DFT results

- Au5Cu2Pd2 in #2: r2SCAN meta-GGA 4d orbital population per Pd atom (occupied states) 9.5, centre of gravity of the occupied Pd 4d states with respect to the Fermi energy -2.37 eV, 3d orbital population per Cu atom (occupied states) 9.8, centre of gravity of the occupied Cu 3d states with respect to the Fermi energy -2.25 eV, 5d orbital population per Au atom (occupied states) 9.7, centre of gravity of the occupied Au 5d states with respect to the Fermi energy -4.43 eV
- C6H6N10O10 in #14: r2SCAN+rVV10 2p orbital population per N atom (occupied states) 2.6, DOS-weighted average of E − E_VBM over occupied N 2p states -5.59 eV
- C30H28B2N2O4 in #2: r2SCAN+rVV10 2p orbital population per O atom (occupied states) 4.7, DOS-weighted average of E − E_VBM over occupied O 2p states -3.90 eV, 2p orbital population per N atom (occupied states) 3.5, DOS-weighted average of E − E_VBM over occupied N 2p states -5.69 eV
- LaYGaAl in Amm2: r2SCAN meta-GGA 4s orbital population per Ga atom (occupied states) 1.1, centre of gravity of the occupied Ga 4s states with respect to the Fermi energy -6.00 eV, 4p orbital population per Ga atom (occupied states) 2.4, centre of gravity of the occupied Ga 4p states with respect to the Fermi energy -1.62 eV, 3p orbital population per Al atom (occupied states) 2.3, centre of gravity of the occupied Al 3p states with respect to the Fermi energy -1.70 eV
- RbMnPuSe3 in P21/m: r2SCAN+rVV10 4p orbital population per Rb atom (occupied states) 6.0, DOS-weighted average of E − E_VBM over occupied Rb 4p states -11.33 eV, 3d orbital population per Mn atom (occupied states) 5.4, DOS-weighted average of E − E_VBM over occupied Mn 3d states -3.38 eV, 6d orbital population per Pu atom (occupied states) 2.1, 5f orbital population per Pu atom (occupied states) 5.3
- Al3In4AgSr2 in #115: r2SCAN meta-GGA 4d orbital population per Ag atom (occupied states) 9.8, centre of gravity of the occupied Ag 4d states with respect to the Fermi energy -5.01 eV, 5s orbital population per In atom (occupied states) 1.1, centre of gravity of the occupied In 5s states with respect to the Fermi energy -5.95 eV, 5p orbital population per In atom (occupied states) 2.4, centre of gravity of the occupied In 5p states with respect to the Fermi energy -2.77 eV
- CeYH2Cl4 in P-6m2: r2SCAN+rVV10 3p orbital population per Cl atom (occupied states) 5.4, DOS-weighted average of E − E_VBM over occupied Cl 3p states -4.52 eV
- C13H6Br2ClN2O3Re in #2: r2SCAN+rVV10 2p orbital population per N atom (occupied states) 3.4, DOS-weighted average of E − E_VBM over occupied N 2p states -5.35 eV, 1s orbital population per H atom (occupied states) 0.7, DOS-weighted average of E − E_VBM over occupied H 1s states -6.41 eV, 4p orbital population per Br atom (occupied states) 5.0, DOS-weighted average of E − E_VBM over occupied Br 4p states -2.68 eV